According to r2SCAN, orthorhombic Nb2SbTi3 (Amm2, no. 38) has a density of 6.83 g/cm³, an energy above competing phases of 308 meV/atom and a cohesive energy of 4.90 eV/atom.
According to r2SCAN+rVV10, GeSe2 (P42/nmc) (no spin) has a density of 4.99 g/cm³ and a cohesive energy of 3.43 eV/atom. As measured, GeSe2 (amorphous) has a density of 4.16 g/cm³ (293 K). As measured, GeSe2 (phase not stated) has a cohesive energy of 3.14 eV per atom (heats of formation).
According to r2SCAN+U, Co2GeO5 (P-1) has a density of 5.88 g/cm³ and an energy above competing phases of 69 meV/atom.
According to r2SCAN, tetragonal Al2CaO12Ru2Sr3 (P4_2/nnm, no. 134) has a density of 5.54 g/cm³, an energy above competing phases of 8 meV/atom and a cohesive energy of 5.67 eV/atom.
At the r2SCAN+rVV10 level, monoclinic O7Ta2W (P2/c, no. 13) shows a density of 9.50 g/cm³, an energy above competing phases of 49 meV/atom and a cohesive energy of 7.29 eV/atom.
At the r2SCAN level, cubic K6MgSi8 (Pa-3, no. 205) shows a density of 1.59 g/cm³, an energy above competing phases of 30 meV/atom and a cohesive energy of 3.05 eV/atom.
At the r2SCAN level, rock-salt lithium bromide shows a density of 3.50 g/cm³, an energy above competing phases of 7 meV/atom and a cohesive energy of 3.19 eV/atom. Measurements on it find a density of 3.464 g/cm³ (NaCl structure) and a cohesive energy of 149 kcal/mol.
At the r2SCAN level, monoclinic CuMoNiO5 (C2/c, no. 15) shows a density of 5.12 g/cm³, an energy above competing phases of 100 meV/atom and a cohesive energy of 5.02 eV/atom.
At the r2SCAN level, monoclinic In5Si2 (P2_1/m, no. 11) shows a density of 5.92 g/cm³, a cohesive energy of 3.04 eV/atom and a states at Fermi level of 0.28 per eV per atom.
According to r2SCAN, tetragonal Ba2P4SiTi (I-4, no. 82) has a density of 3.71 g/cm³, an energy above competing phases of 181 meV/atom and a cohesive energy of 4.29 eV/atom.
According to r2SCAN, tetragonal Mo7Si3 (I4/mmm, no. 139) has a density of 8.39 g/cm³, an energy above competing phases of 325 meV/atom, a cohesive energy of 5.37 eV/atom and a states at Fermi level of 0.62 per eV per atom.
At the r2SCAN level, tetragonal Sb2SiTi5 (I4/mcm, no. 140) shows a density of 6.14 g/cm³, an energy above competing phases of -35 meV/atom, a cohesive energy of 4.85 eV/atom and a states at Fermi level of 0.79 per eV per atom.
At the r2SCAN+rVV10 level, monoclinic Be3P4Sb2 (P2_1/c, no. 14) shows a density of 3.78 g/cm³, an energy above competing phases of 70 meV/atom and a cohesive energy of 3.72 eV/atom.
According to r2SCAN, orthorhombic Si3SrW5 (Pmma, no. 51) has a density of 11.27 g/cm³, an energy above competing phases of 62 meV/atom, a cohesive energy of 6.35 eV/atom and a states at Fermi level of 0.33 per eV per atom.
At the r2SCAN level, GaMo3O6 (R3) shows a density of 6.21 g/cm³, an energy above competing phases of 115 meV/atom, a cohesive energy of 5.51 eV/atom and a states at Fermi level of 0.19 per eV per atom.
According to r2SCAN+rVV10, hexagonal titania (P6_3/mmc, no. 194) has a density of 3.95 g/cm³ and a cohesive energy of 6.24 eV/atom. As measured, TiO2 (phase not stated) has a cohesive energy of 458 kcal/mol (experimental atomization energy). As measured, TiO2 (rutile, P42/mnm) has a density of 4.3 g/cm³.
According to r2SCAN, rhombohedral Co8In5Rh2Ti5 (R-3m, no. 166) has a density of 8.53 g/cm³, an energy above competing phases of 62 meV/atom, a cohesive energy of 4.51 eV/atom and a states at Fermi level of 0.39 per eV per atom.
At the r2SCAN+rVV10 level, monoclinic Ta3Te5 (C2/m, no. 12) shows a density of 9.27 g/cm³, an energy above competing phases of 20 meV/atom, a cohesive energy of 5.09 eV/atom and a states at Fermi level of 0.40 per eV per atom.
At the rev-vdW-DF2 level, rhombohedral Ra2Sb2Te3 (R-3m, no. 166) shows a density of 5.63 g/cm³, an energy above competing phases of 130 meV/atom and a states at Fermi level of 0.01 per eV per atom.
At the r2SCAN level, tetragonal O6Ru2Ti (I4/mmm, no. 139) shows a density of 6.93 g/cm³, an energy above competing phases of 216 meV/atom and a cohesive energy of 5.50 eV/atom.
According to r2SCAN, CrB2 (P63/mmc) has a density of 5.26 g/cm³, an energy above competing phases of 11 meV/atom, a cohesive energy of 5.63 eV/atom and a states at Fermi level of 0.31 per eV per atom. When CrB2 (P6/mmm) is measured, the density is 5.15 g/cm³.
According to r2SCAN, Hf3TiN5 (Cm) has a density of 9.89 g/cm³, an energy above competing phases of 48 meV/atom, a cohesive energy of 7.14 eV/atom and a states at Fermi level of 0.23 per eV per atom.
At the r2SCAN+rVV10 level, La2Yb2Te5 (Pnma) shows a density of 7.10 g/cm³, an energy above competing phases of 32 meV/atom, a cohesive energy of 4.66 eV/atom and a states at Fermi level of 0.51 per eV per atom.
At the r2SCAN+rVV10 level, Pd3Sn2Se2 (R-3m) shows a density of 8.49 g/cm³, an energy above competing phases of 114 meV/atom, a cohesive energy of 4.08 eV/atom and a states at Fermi level of 0.54 per eV per atom.
At the r2SCAN level, monoclinic Ba2BiGe2 (P2_1/c, no. 14) shows a density of 5.59 g/cm³, an energy above competing phases of 31 meV/atom and a cohesive energy of 3.61 eV/atom.
At the r2SCAN+rVV10 level, tetragonal ordered In0.5Al0.5Te (I4/mcm, no. 140) shows a density of 5.44 g/cm³, an energy above competing phases of -10 meV/atom and a cohesive energy of 3.30 eV/atom.
At the r2SCAN+rVV10 level, monoclinic Be4Te5Zn (C2, no. 5) shows a density of 5.24 g/cm³, an energy above competing phases of 7 meV/atom and a cohesive energy of 3.44 eV/atom.
At the PBEsol level, orthorhombic GeLuO7RbTe (Ima2, no. 46) shows a density of 6.96 g/cm³ and an energy above competing phases of 65 meV/atom.
At the r2SCAN+U level, spinel LiO4V2 shows a density of 4.11 g/cm³, an energy above competing phases of 25 meV/atom and a states at Fermi level of 0.07 per eV per atom.
According to r2SCAN, Gd3Nb4O3 (Cm) has a density of 8.21 g/cm³, an energy above competing phases of 80 meV/atom and a states at Fermi level of 0.60 per eV per atom.
At the r2SCAN+rVV10 level, triclinic GeSSe (P-1, no. 2) shows a density of 3.80 g/cm³, an energy above competing phases of 0 meV/atom and a cohesive energy of 3.63 eV/atom. In experiments on GeSSe (α), the density is 4 g/cm³.
At the r2SCAN level, BaMn3S4 (P21/m) shows a density of 4.20 g/cm³, an energy above competing phases of 117 meV/atom and a cohesive energy of 4.29 eV/atom.